crystal & symmetry & system & functional & remark & result \\
\hline
tetragonal CuPbS$_2$ & P4/mmm, no. 123 & using the PbCuSe$_2$ cell parameters & DFT-r2SCAN & - & density of states within about 0.2 eV of the Fermi energy 0.702 states/eV per atom; average Fermi velocity 4.223 10⁵ m/s \\
orthorhombic CdSbSnI & Pmmn, no. 59 & under 2 GPa & DFT (LDA) & - & density of states within about 0.2 eV of the Fermi energy 0.368 states/eV per atom \\
hexagonal NiMnGe & P6$_3$/mmc, no. 194 & - & DFT-PBEsol & - & density of states within about 0.2 eV of the Fermi energy 0.720 states/eV per atom; spin polarization around the Fermi energy -18.32 %; max. atomic spin moment m$_s$ 2.856 μ_B \\
gamma-TiH & P42/mmc & -1.2% biaxial strain in the (001) plane & TPSS & doubtful: the k-mesh, or the interpolation on it, may be too coarse & density of states within about 0.2 eV of the Fermi energy 0.535 states/eV per atom \\
zinc-blende niobium nitride & - & - & rSCAN & - & density of states within about 0.2 eV of the Fermi energy 0.644 states/eV per atom \\
rhombohedral TaHfCSi & R3m, no. 160 & - & DFT-PBEsol & - & density of states within about 0.2 eV of the Fermi energy 0.608 states/eV per atom; average Fermi velocity 4.235 10⁵ m/s \\
orthorhombic Se (selenium) & Pbam, no. 55 & - & PBEsol+D3(BJ) & doubtful: it relaxed to a cell whose proportions differ from the given one's by over 8% & density of states within about 0.2 eV of the Fermi energy 0.464 states/eV per atom; average Fermi velocity 11.88 10⁵ m/s; ΔE (vs. C2/m phase) 3.11 meV/atom \\
β-lithium aluminide & Fd$\bar{3}$m, no. 227 & under 5 GPa & rSCAN & - & density of states within about 0.2 eV of the Fermi energy 0.130 states/eV per atom \\
Co2PtIrSi4 & Pm & on the lattice of Co2PtNiSi4 & DFT-PBE & - & density of states within about 0.2 eV of the Fermi energy 0.337 states/eV per atom \\
trigonal Pd$_2$HfTe$_4$Se$_2$ & P3m1, no. 156 & +1.6% (0001) biaxial strain & DFT (LDA) & - & density of states within about 0.2 eV of the Fermi energy 0.478 states/eV per atom \\
WV3N4 & P-3m1 & - & DFT-PBEsol & - & density of states within about 0.2 eV of the Fermi energy 0.321 states/eV per atom \\
monoclinic ordered Sn$_{0.25}$Si$_{0.75}$C & Cm, no. 8 & - & GFN1-xTB (tight binding) & - & density of states within about 0.2 eV of the Fermi energy 0.250 states/eV per atom \\